Simulation summary

According to rev-vdW-DF2, HfZr3N4 (No. 221) (remark: doubtful: it includes the strain energy of another functional's geometry) has an alloy formation enthalpy from the Fm-3m parent compounds HfN and ZrN of 1.832 meV atom⁻¹.

According to SevenNet-l3i5 (machine-learned potential), a neutral missing Cr atom (v_Cr) in HfZrCrN3 (No. 156) (24-atom supercell, elemental reference states) has a formation energy E_f of 0.3 eV.

At the PET-OMat-S (machine-learned potential) level, Zn substituting for Co (Zn_Co) in TiMoCo (No. 46) (1 in every 8 substituted) shows a substitutional energy of 0.8 eV.

At the PW91 level, a sheet of GeTe shows an IP of 4.3 eV.

At the DFT-PBEsol level, the (11-20) surface of HfSiC2 (P3m1) (6.7 Å film) shows a specific surface energy of 1.6 J/m2.

According to DFT-PBEsol, a neutral Ir-on-Si antisite in IrSi (P213) (32-atom cell) has an average outward displacement of the defect's nearest neighbors of 0.035 Å and a largest displacement of a host atom of 0.190 Å.

According to DFT-PBEsol, Cd8SeSTe6 (Cm) has an electron effective mass of 0.06 m_e.

According to DFT-PBEsol, the (010) facet of FeAsCl (No. 31) (11.4 Å thick film) (remark: doubtful: the gap is so narrow that the bands may be crossed or inverted) has a computed min. direct gap of 0.218 eV.

According to revPBE, CSi3 (R3m) (remark: doubtful) has an electronic density of states near the Fermi level (within about 0.4 eV) of 0.192 states/eV per atom.

At the DFT-r2SCAN level, a neutral missing Mg atom (v_Mg) (site 1 of 2) in MgZn2Te3 (No. 8) (36 atoms per supercell) shows an average outward displacement of the defect's nearest neighbors of -0.218 Å and a largest displacement of a host atom of 0.251 Å.

According to DFT-PBE, Mo substituting for Al (Mo_Al) in B2 AlRh (No. 221) (6.25% Mo doping) (remark: doubtful) has an electronic density of states near the Fermi level (within about 0.4 eV) of 0.526 states/eV per atom.

At the DFT-PBE level, a neutral missing B atom (v_B) (site 2 of 3) in omega-tungsten diboride (48 atoms per supercell) shows an average outward displacement of the defect's nearest neighbors of -0.053 Å and a largest displacement of a host atom of 0.053 Å.

According to optB88-vdW, HfZrBr8 (No. 3) (remark: doubtful) has an electron effective mass of 5.06 m_e.

According to PBE+D3(BJ), a neutral Cd vacancy in Na2CdPb (F-43m) (32-atom cell) has an electronic density of states near the Fermi level (within about 0.4 eV) of 0.246 states/eV per atom.

According to DFT-PBEsol, W2C (Pbcn) has an E_f of -0.1 eV/atom. Experimentally, W2C (P-3m1) has a formation enthalpy of -26.4 kJ/mol, or -0.0912 eV/atom (298 K).

According to DFT (LDA), Si5C7 (P1) has a volume of 9 Å3/atom.

According to DFT (LDA), YTaC2 (R-3m) has a lowest optical-branch frequency at the BZ center (negative for an imaginary mode) of 148.1 1/cm.

At the DFT-HSE06 level, the (11-20) facet of Sn2SSe (No. 166) (8.3 Å thick film) shows an IP of 4.8 eV.

According to LAK, B substituting for Si (B_Si) in alpha-cristobalite silica (25% B doping) has a net μ_spin per cell of 1 Bohr magnetons and a maximum site-projected spin moment of 0.224 Bohr magnetons.

According to TPSS, delta-H4NBr (remark: doubtful: it includes the strain energy of another functional's geometry) has an E_f of -0.5 eV/atom. Experimentally, H4NBr (solid, Pm-3m) has a formation enthalpy of -270.8 kJ/mol (298 K).

At the Buckingham (force field) level, the (110) facet of anatase titanium dioxide (No. 141) (9.3 Å thick film) shows a specific surface energy of 2.2 J/m2. Experiment gives TiO2 (anatase, I41/amd) a mean surface energy of 0.7 J/m².

According to DFT-r2SCAN, CdPbSSe (No. 119) has a computed band gap of 0.3 eV.

According to DFT-r2SCAN, the (11-20) surface of MgHgSe2 (R3m) (4.3 Å film) has an electron affinity (EA) of 3.8 eV.

At the DFT-PBE level, Sn substituting for As (Sn_As) (site 1 of 3) in In2Ga2PAs3 (No. 160) (1 in every 12 substituted) shows a lattice parameter a of 4.185 Å, a c of 41.58 Å, an average distance from the impurity site to the 4 nearest atoms of 2.716 Å and a relative change in volume per atom of 1.476 %.